DFT results

monoclinic ordered Cs0.4Li0.6I (010) (#12), thickness t = 7.0 Å by HSE03+SOC => computed smallest valence-to-conduction band gap at the same k-point 4.052 eV
orthorhombic RbPd2F5 (rubidium palladium fluoride) (#74), neutral vacancy on the F sublattice (site 2 of 2), 32-atom cell, μ_i = μ_i(pure element) by PET-MAD-S 1.6 (machine-learned potential) => formation enthalpy 2.65 eV
PdNi4 (I4/m), (110) surface, 12.0 Å film by r2SCAN => E_vac − E_F 4.36 eV
ZrPdSi (P-62m), (10-10) surface, 5.7 Å film by r²SCAN+SOC => E_vac − E_F 3.32 eV
cubic Zr-Pt-In compound ZrPtIn (110) (#216), thickness t = 9.0 Å by r²SCAN+SOC => computed band gap 0.00 eV
monoclinic La2AlSi (lanthanum aluminum silicide) (#11), (100) facet, thickness t = 5.8 Å by HSE06 => E_vac − E_F 3.26 eV
monoclinic MoGaO3 (molybdenum gallium oxide) (#15), (001) facet, thickness t = 7.8 Å by N12 (remark: not the ground state; doubtful: it includes the strain energy of another functional's geometry) => surface energy γ 0.66 J m-2
tetragonal Ta-Mo compound Ta5Mo4 (100) (#139), thickness t = 9.6 Å by HSE06 => computed band gap 0.00 eV
trigonal GaAl3AsSb3 (#156) by MACE-MPA-0 (machine-learned potential) (remark: without LO-TO splitting) => highest-frequency Γ mode without LO–TO splitting 317 cm⁻¹
SrNi2Zn3 (P6/mmm) by r2SCAN => cell length a 5.416 Å, cell parameter along the c axis 3.867 Å
Sr4In2N (I41/amd) by r2SCAN => cell length a 5.241 Å, cell parameter along the c axis 30.64 Å [measured: a = 5.24, c = 30.67 Å (tetragonal)]
tetragonal ordered Ga0.5Al0.5Bi (110) (#122), thickness t = 4.5 Å by r2SCAN => ionization energy 4.69 eV
hexagonal Ti-Ir-Pt compound TiIrPt (10-10) (#194), thickness t = 11.3 Å by HSE06 => mean density of states in a window of roughly ±0.2 eV centred on E_F 0.421 states/eV per atom
Ti3Nb3GeSi2 (P-62m), (10-10) surface, 5.9 Å film by r2SCAN => mean nearest-neighbour distance 2.585 Å, film thickness t from the outermost nuclear positions 4.369 Å, minimum nearest-neighbour distance 2.531 Å
monoclinic Mn2Cr3WB8 (manganese chromium tungsten boride) (#5) by PET-OMat-S (machine-learned potential) => heat of formation -0.37 eV atom⁻¹
orthorhombic BaPt3As (barium platinum arsenide) (#63) by PBEsol => mean density of states in a window of roughly ±0.2 eV centred on E_F 0.487 states/eV per atom, arithmetic mean of the Voigt and Reuss shear moduli 38.48 GPa, Hill-averaged Young's modulus 105.4 GPa, Poisson's ratio ν_H in the Hill approximation 0.370, longitudinal sound speed in the polycrystalline material 3.735 km s⁻¹, polycrystalline shear wave velocity 1.697 km s⁻¹
A15 Mo3Ge, Ge-site Re, 1 out of 8 by r²SCAN+SOC (remark: doubtful: it includes the strain energy of another functional's geometry) => substitutional energy 1.31 eV
ZnAl2O4 spinel (#227), Zn-site C, 1 out of 8 by SevenNet-l3i5 (machine-learned potential) => substitutional energy 6.99 eV
orthorhombic Li-Ag-Cu compound Li4AgCu (#38) by HSE06 => heat of formation -0.07 eV atom⁻¹
monoclinic TaMo7N8 (tantalum molybdenum nitride) (#8), N-site C (site 5 of 6), 1 out of 16 by HSEsol => mean density of states in a window of roughly ±0.4 eV centred on E_F 0.288 states/eV per atom
trigonal Ni-Al compound NiAl5 (10-10) (#164), thickness t = 4.9 Å by LDA (remark: doubtful) => mean density of states in a window of roughly ±0.2 eV centred on E_F 0.474 states/eV per atom
orthorhombic Rh-Pt-Al compound Rh3PtAl4 (#47) by r²SCAN+SOC => mean density of states in a window of roughly ±0.4 eV centred on E_F 0.289 states/eV per atom
Sc2Ir3Ga (P-3m1), (10-10) surface, 11.5 Å film by HSE06 => mean density of states in a window of roughly ±0.2 eV centred on E_F 0.343 states/eV per atom
trigonal CaSn2Te3 (calcium tin telluride) (#164), (10-10) facet, thickness t = 15.4 Å by r²SCAN+rVV10 => computed smallest valence-to-conduction band gap at the same k-point 0.926 eV
orthorhombic Au4InSb3 (gold indium antimonide) (#65) by PBEsol => computed band gap 0.00 eV
Fe8Al2Si (C2/m), (100) surface, 5.0 Å film by HISS (remark: doubtful: it includes the strain energy of another functional's geometry) => surface energy γ 1.52 J m-2
tetragonal Pr-Cu-Sn compound PrCu2Sn2 (#129) by SOGGA (remark: doubtful: it includes the strain energy of another functional's geometry) => heat of formation -0.43 eV atom⁻¹
hexagonal Ba2PdCuP2 (barium palladium copper phosphide) (#187), neutral vacancy on the Ba sublattice, 24-atom cell, μ_i = μ_i(pure element) by MACE-MPA-0 (machine-learned potential) => formation enthalpy 3.27 eV
monoclinic ZrPtSi2 (zirconium platinum silicide) (#11), neutral vacancy on the Pt sublattice, supercell size: 32 atoms by HSE06 => mean density of states in a window of roughly ±0.4 eV centred on E_F 0.224 states/eV per atom
beta-TaNO (#14), Ta-site Re, 1 out of 8 by PBEsol (remark: doubtful: two programs disagree under PBEsol) => maximum site-projected spin moment 1.297 μB
monoclinic Y5ScP2As3Sb (#8) by PBEsol => computed band gap 0.00 eV
rhombohedral TiTa5C3 (titanium tantalum carbide) (#146), neutral O in an interstitial position, supercell size: 36 atoms by r2SCAN => maximum atomic displacement in the host lattice 0.112 Å